Calculated properties

Q: What does r²SCAN+rVV10 give for a surface Hf atom (bonded to 4 O and 2 F, and to Cl of the adsorbate; 3.2 Å below the adsorbate-free surface's top heavy atom) beside intact adsorbed HfCl4 on HfO<sub>2</sub> (amorphous, 6.7 surface F per nm²) (0.84 nm⁻² coverage) (remark: one small patch, and a learned potential made the glass; the surface is metastable, as it has a lower form; a bond of the surface opens)?
A: The shortest bond length Hf-O is 2.03 Å, the longest bond length Hf-O is 2.23 Å, the shortest bond length Hf-F is 2.08 Å, the longest bond length Hf-F is 2.16 Å and the bond length Hf-Cl (to the adsorbate) is 2.67 Å.